CaCO3(10-14) covered by NaNO3(10-14) by r2SCAN+rVV10 with HSE06 band edges -> Ev(film) - Ev(substrate) -0.776 eV, Ec(film) - Ec(substrate) -2.78 eV
BaAgP(11-20) covered by Xe(111), coincidence cell 3 by r2SCAN+rVV10 with HSE06 band edges -> Ev(film) - Ev(substrate) -4.89 eV, Ec(film) - Ec(substrate) 1.35 eV